First-principles data

According to optB88-vdW, the (11-20) surface of Hf4AlC2Te (space group P-6m2) (6.7 Å film) has a work function Φ of 3.87 eV.
At the DFT-r2SCAN level, a neutral Sc-on-Sn antisite (site 2 of 2) in ScCoSn4 (space group Fmmm) (24-atom cell) shows a mean outward NN displacement Δr around the defect of 0.116 Å and a displacement d$_{max}$ of the most displaced host atom of 0.400 Å.
According to PBEsol+DMFT, Rh$_7$Ni$_2$ (space group P$\bar{3}$1m, trigonal) has a maximum dynamically screened moment of a d shell in the paramagnetic state of 0.247 Bohr magnetons, a largest instantaneous d-electron local moment of 1.310 Bohr magnetons and an effective mass enhancement of 1.414.
At the DFT-HSE06 level, MgScSnN$_3$ (space group P1, triclinic) shows a unit-cell edge length a of 8.057 Å, a cell length b of 8.058 Å and a c-axis lattice parameter of 10.43 Å.